Computed values

When LaZnSbS (P4/nmm) is calculated with DFT (PBE) (remark: without LO-TO splitting), the top zone-centre optical mode is 287 cm-1. We ran PET-OMAD-S (machine-learned potential) on InGaNAs (P3m1) (-1.2% uniaxial strain parallel to [0001]) and found that its mean atomic volume is 18.7 Å³/atom.